crystal; symmetry; system; method; remark; result
aqueous conversion of [Co(HO2)2(H2O)3] (trigonal bipyramidal, quartet, ligand bound by 2 O, protonated at O ×2) to [Co(HO2)2(H2O)4] (octahedral, quartet, ligand bound by 2 O, protonated at O ×2); -; "balanced by liquid water; ligand, in any protonation state: peroxide"; LC-ωPBE-D3(BJ)/SMD//B3LYP-D4 with no outer waters; not checked against measurements; standard Gibbs energy change at 25 °C 16.8 kJ/mol
isolated neutral C–Mn diatomic system; -; lowest electronic state found, relative to the separated-atom limit; scalar-relativistic Hartree-Fock; not checked against measurements; "interaction energy (0.8 Å apart) 58.59 eV; interaction energy (0.9 Å apart) 33.52 eV; interaction energy (1 Å apart) 19.97 eV; interaction energy (1.1 Å apart) 12.45 eV; interaction energy (1.2 Å apart) 8.138 eV; interaction energy (1.3 Å apart) 5.447 eV"
clean ruthenium (0001) surface; -; "bis(ethylcyclopentadienyl)ruthenium adsorbed on a full inhibitor layer of isopropanol (bound by iPrOH → C3H7O* + ½ H2; 3.8 per nm²), less one molecule per cell,, 1.57 nm² surface unit cell"; transition-state theory on optB88-vdW//r2SCAN+rVV10; "not checked against measurements; with estimated vibrations"; "Arrhenius activation energy of molecular desorption (250 °C) 0.99 eV; log10 of the rate constant of molecular desorption in s⁻¹ (150 °C) 6.7; log10 of the rate constant of molecular desorption in s⁻¹ (250 °C) 9.0; log10 of the rate constant of molecular desorption in s⁻¹ (350 °C) 10.5"
gaseous dichlorobis(cyclopentadienyl)titanium (TiCp2Cl2); -; "C atom (bonded to H, 2 C and Ti; one of 10 alike), isolated molecular species"; r2SCAN ΔSCF on r2SCAN+rVV10 geometries; -; "core-level C 1s binding energy (from the vacuum level, calibrated to one measured line) 290.52 eV; core-level C 1s binding-energy shift (relative to C bonded to 4 H in gaseous CH4) -0.32 eV; initial-state part of the C 1s shift (relative to C bonded to 4 H in gaseous CH4) 1.42 eV; final-state (screening) part of the C 1s shift (relative to C bonded to 4 H in gaseous CH4) -1.74 eV"
hydroxylated monoclinic HfO2(-111), with 2.3 terminal OH and 2.3 bridging OH per nm²; -; "surface Hf atom (bonded to 6 O, and to O of the adsorbate; 1.8 Å below the adsorbate-free surface's top heavy atom; one of 2 alike) beside the adsorbed product of the step OH* + CF3COOH → O2CCF3* + H2O, coverage 0.76 per nm²"; r2SCAN ΔSCF on r2SCAN+rVV10 geometries; "its lab check passed, but had no case like this; the product may have lower forms; less sure for a transition metal in a compound"; "core-level Hf 4f7/2 binding-energy shift (relative to the substrate's own line) 0.12 eV; initial-state part of the Hf 4f7/2 shift (relative to the substrate's own line) 0.04 eV; final-state (screening) part of the Hf 4f7/2 shift (relative to the substrate's own line) 0.08 eV"
sublimation Cu2(C14H25N2O)2(s) → Cu2(C14H25N2O)2(g) (C14H25N2O has SMILES COC(=NC1CCCCC1)[N-]C1CCCCC1); -; 2 formula units per primitive cell of the P21/c molecular crystal; r2SCAN-D4//rev-vdW-DF2; the same calculation in rev-vdW-DF2 missed its lab check on differences between like compounds; "static sublimation energy (no vibrations) 191.3 kJ/mol; sublimation enthalpy at 298 K 188.2 kJ/mol; D4 dispersion part of the static sublimation energy 130.4 kJ/mol"
B occupying a single Ru vacancy in CsCl-type RuSi, 0.2 Å below the mixed Ru–Si termination of the (110) surface; -; B shifts off the site during geometry optimization; BEEF-vdW on rescaled rev-vdW-DF2 geometries; the same calculation in rev-vdW-DF2 missed its lab check on pure metals; "substitution energy (B taken from gaseous BH3 minus 3/2 H2, Ru returned to solid Ru) 1.52 eV; segregation energy (from the like site 4.2 Å deep, negative if this site is favored) -1.54 eV"
alpha-Al2O3; R-3c, #167; Si dopant on an Al site (Si_Al); hybrid DFT (HSE06); "the host's gap may be too narrow; this method missed its lab check"; "transition level above valence band (+1/-1) 7.22 eV; transition level below conduction band (+1/-1) 0.89 eV"
amorphous SiO2 slab with an areal density of 4.1 OH per nm²; -; etch step (*O)3SiF + HCl(g) → (*O)2SiClF + *OH (HCl breaking the Si-O back bond), starting geometry around one Si atom: Si-F bond of 1.58 Å, Si-O bonds of 1.60, 1.61 and 1.63 Å, in a cell of 1.45 nm²; ωB97M-V//r2SCAN+rVV10; "not checked against measurements; one patch of a glass that a learned potential made; one site of one small amorphous model; the reference surface relaxed to a lower form; the surface is metastable, as it has a lower form"; "adsorption energy before reaction (negative if bound) -0.27 eV; reaction energy (from the separated reactants to the product) -0.67 eV"
3C-SiC; F-43m, #216; vacancy–N complex (V_C–N_C), 3C polytype, charge 0, spin 1/2, about Cs symmetry, nucleus: C with 4 Si at 1.87 to 1.89 Å, 1.87 Å from the atom with the most spin, mean of 2 alike; PBEsol on HSE06 geometries; -; "isotropic ¹³C hyperfine coupling a 18.6 MHz; axial ¹³C hyperfine coupling b (A∥ = a + 2b) 1.78 MHz; net spin on the atom (in its Voronoi cell) 0.020 electrons"
migration of the H atom from a deeper site toward the Si-terminated (110) surface of Mo3Si; -; H coverage 1.5 nm⁻², lowest-energy subsurface site (depth ≤ 2.15 Å) → lowest-energy adsorption site, no tunneling correction; r2SCAN+rVV10 + harmonic transition-state theory on rescaled rev-vdW-DF2 geometries and vibrations; not checked against measurements; "log10 of the rate constant in s⁻¹ (200 °C) 12.0; log10 of the rate constant in s⁻¹ (300 °C) 12.2; log10 of the rate constant in s⁻¹ (400 °C) 12.4"
gas-phase dissociation TeHMe → TeH + CH3; -; -; CCSD(T)//ωB97X-D3(BJ); not checked against measurements; bond dissociation energy at 0 K 2.17 eV